Computed values

InMe3 adsorbed on bare hexagonal La2O3(0001), coverage 0.83 per nm², intact / r2SCAN+rVV10 / deformation energy of the surface 0.12 eV / deformation energy of the adsorbate 0.13 eV / interaction energy of the deformed adsorbate and surface -1.98 eV / nonlocal dispersion term of the adsorption energy -0.45 eV
WOCl4 on clean NiAl(110), coverage 1.08 per nm², intact / r2SCAN+rVV10 (remark: partly dissociated, with a bond stretched by over 18%) / deformation energy of the surface 0.31 eV / deformation energy of the adsorbate 3.12 eV / interaction energy of the deformed adsorbate and surface -5.93 eV / nonlocal dispersion term of the adsorption energy -0.63 eV / zero-point energy change on adsorption 0.00 eV / highest harmonic wavenumber of the adsorbate 830 cm-1